Within r2SCAN+rVV10, monoclinic CsLaS4Ti (P2_1/m) is found to have a magnitude of C_Q(La) of 50.0 MHz, a highest zero-field quadrupole resonance frequency of the La nuclei of 10.4 MHz, an electric field gradient V_zz at Ti of -3.22 ×10²¹ V/m², a η_Q(Ti) of 0.31, a magnitude of C_Q(Ti) of 19.2 MHz and a highest zero-field quadrupole resonance frequency of the Ti nuclei of 4.08 MHz.
Within r2SCAN meta-GGA, orthorhombic RbVO3 (rubidium metavanadate) (Pbcm) is found to have a magnitude of C_Q(V) of 5.02 MHz and a highest zero-field quadrupole resonance frequency of the V nuclei of 0.972 MHz.
Within r2SCAN+rVV10, orthorhombic BiS2Y4 (Cmcm) is found to have a magnitude of C_Q(S) of 2.64 MHz and a highest zero-field quadrupole resonance frequency of the S nuclei of 1.50 MHz.
Within r2SCAN+rVV10, monoclinic Cs2MoO2S2 (C2/c) is found to have a magnitude of C_Q(Mo) of 1.80 MHz, a highest zero-field quadrupole resonance frequency of the Mo nuclei of 0.478 MHz, an electric field gradient V_zz at O of -1.82 ×10²¹ V/m², a η_Q(O) of 0.09, a magnitude of C_Q(O) of 1.13 MHz and a highest zero-field quadrupole resonance frequency of the O nuclei of 0.337 MHz.
tetragonal Ca2GeIr4Si3 (P-4m2) was studied in r2SCAN meta-GGA, where its magnitude of C_Q(Ge) equals 25.4 MHz and its highest zero-field quadrupole resonance frequency of the Ge nuclei equals 4.24 MHz.
tetragonal BaPd4Zn8 (I4/mmm) was studied in r2SCAN meta-GGA, where its magnitude of C_Q(Pd) equals 139 MHz and its highest zero-field quadrupole resonance frequency of the Pd nuclei equals 38.7 MHz.
monoclinic CuLiO12P4 (Cc) was studied in r2SCAN meta-GGA, where its magnitude of C_Q(Cu) equals 133 MHz and its highest zero-field quadrupole resonance frequency of the Cu nuclei equals 66.3 MHz.
hexagonal Ge3Ti2Zr3 (P6_3/mcm) was studied in r2SCAN meta-GGA, where its magnitude of C_Q(Ti) equals 6.57 MHz, its highest zero-field quadrupole resonance frequency of the Ti nuclei equals 1.41 MHz, its electric field gradient V_zz at Ge equals 7.30 ×10²¹ V/m², its η_Q(Ge) equals 0.02, its magnitude of C_Q(Ge) equals 34.6 MHz and its highest zero-field quadrupole resonance frequency of the Ge nuclei equals 5.77 MHz.
trigonal Ce2Cl2Ge (P-3m1) was studied in r2SCAN+rVV10, where its magnitude of C_Q(Cl) equals 2.80 MHz and its highest zero-field quadrupole resonance frequency of the Cl nuclei equals 1.40 MHz.
hexagonal CaLaMg14 (P-6m2) was studied in r2SCAN meta-GGA, where its magnitude of C_Q(La) equals 19.1 MHz and its highest zero-field quadrupole resonance frequency of the La nuclei equals 4.09 MHz.
orthorhombic AsSTb (Pnma) was studied in r2SCAN meta-GGA, where its magnitude of C_Q(S) equals 4.33 MHz and its highest zero-field quadrupole resonance frequency of the S nuclei equals 2.18 MHz.
Within r2SCAN meta-GGA, trigonal Cu2LaScSi2 (P-3m1) is found to have a magnitude of C_Q(Sc) of 0.471 MHz, a highest zero-field quadrupole resonance frequency of the Sc nuclei of 0.101 MHz, an electric field gradient V_zz at Cu of 4.73 ×10²¹ V/m², a η_Q(Cu) of 0.00, a magnitude of C_Q(Cu) of 25.2 MHz and a highest zero-field quadrupole resonance frequency of the Cu nuclei of 12.6 MHz.
Within r2SCAN meta-GGA, Ca2NiPd4As3 (P-4m2) is found to have a magnitude of C_Q(Ni) of 16.1 MHz and a highest zero-field quadrupole resonance frequency of the Ni nuclei of 8.07 MHz.
tetragonal In8La2Ni (P4/mmm) was studied in r2SCAN meta-GGA, where its magnitude of C_Q(Ni) equals 7.46 MHz and its highest zero-field quadrupole resonance frequency of the Ni nuclei equals 3.73 MHz.
orthorhombic GaSb3SnZn (Imm2) was studied in r2SCAN+rVV10, where its magnitude of C_Q(Ga) equals 20.1 MHz, its highest zero-field quadrupole resonance frequency of the Ga nuclei equals 10.4 MHz, its electric field gradient V_zz at Sn equals 4.67 ×10²¹ V/m² and its η_Q(Sn) equals 0.54.
rhombohedral AlCaPd4Sn2 (R-3m) was studied in r2SCAN meta-GGA, where its magnitude of C_Q(Al) equals 4.10 MHz, its highest zero-field quadrupole resonance frequency of the Al nuclei equals 1.23 MHz, its electric field gradient V_zz at Sn equals 8.66 ×10²¹ V/m² and its η_Q(Sn) equals 0.00.